* fourth transition state in the aqueous cleavage of the Si-O bond of SiF3-OAl(OH)3⁻ (a cluster model of a silicate of Al) by water (helped by H3PO4), 3 further explicit waters, etchant at 1 mol/L, associative path; at this point: H transfer: ωB97M-V/SMD//B3LYP-D4 Si-O Wiberg bond order (bond to the leaving group) 0.49, intrinsic atomic orbital charge on the central Si 1.94 e, intrinsic atomic orbital charge on the leaving O -0.86 e
* the third transition state in the aqueous cleavage of the Si-O bond of SiF3-OSi(OH)3 (a cluster model of SiO2) by OH⁻, 2 further explicit waters, etchant at 1 mol/L, associative path; at this point: Si-O breaks and 2 H transfers: ωB97M-V/SMD//B3LYP-D4 Si-O Wiberg bond order (bond to the leaving group) 0.42, intrinsic atomic orbital charge on the central Si 1.93 e, intrinsic atomic orbital charge on the leaving O -0.95 e